Computed values

When PbCsBrCl2 perovskite (P4/mmm) is calculated with PET-OMat-S (machine-learned potential), the elastic constant C44 is 4.44 GPa, the Poisson's ratio (Hill average) is 0.312, the longitudinal speed of sound in a polycrystal is 2.797 km/s, the transverse speed of sound in a polycrystal is 1.461 km/s and the elastic Debye temperature is 142.8 K.
When Al3B5N8 (C2) is calculated with rev-vdW-DF2 (remark: doubtful), the hole mass (harmonic mean over directions) is 1.480 m_e.